Calculated properties

| Formula | Symmetry | System | Method | Remark | Calculated band gap [eV] | experiment |
|---|---|---|---|---|---|---|
| FO4SeTl3 | I4/mcm, #140 | constrained to the K3SeO4F lattice | LAK | - | 3.24 | - |
| Al2CaPt | Cmcm, #63 | - | HSEsol | - | 0.00 | - |
| GdO12Ti4Y3 | Pm, #6 | - | HISS | not the ground state; doubtful | 3.22 | - |
| CoPt7 | Fm-3m, #225 | - | PBEsol+DMFT | - | 0.00 | - |
| AgInTe2 | I-42d, #122 | under 1 GPa pressure | HSE12 | - | 1.31 | AgInTe2 (chalcopyrite, I-42d) at ambient pressure: band gap = 0.97 eV (300 K) |
| SnGe2SeTe2 | P-3m1 | - | hybrid DFT (HSE06) | - | 0.17 | - |
| PtSiTa | Pnma, #62 | (001) plane strained biaxially by +1.5%, remaining dimensions unchanged | HSE12 | - | 0.00 | - |
| C5Mo2Si2Ta | P3m1, #156 | - | OFR2 | - | 0.00 | - |
| Cl3H4NSn | R3, #146 | - | rMGGAC | - | 3.13 | - |
| CsHSe | P21/m, #11 | - | SCAN | - | 3.10 | - |
| CoSmY | Immm, #71 | (100)-plane biaxial strain: +0.5% | DFT (PBEsol) | doubtful | 0.00 | - |
| AgAl4 | R-3m | -3.6% uniaxial strain along [1-100], other dimensions held | hybrid DFT (HSE06) | - | 0.00 | - |